| compound | space group | functional | Hill-averaged shear modulus GH [GPa] | isotropic Young's modulus in the Voigt–Reuss–Hill (VRH) scheme [GPa] | νH | empirically predicted hardness HV [GPa] | longitudinal wave speed cL in a polycrystal [km s⁻¹] | vt (polycrystal) [km s⁻¹] |
|---|---|---|---|---|---|---|---|---|
| B2Al3As4Sb | Imm2 | PBEsol | 46.21 | 116.9 | 0.265 | 6.978 | 5.769 | 3.262 |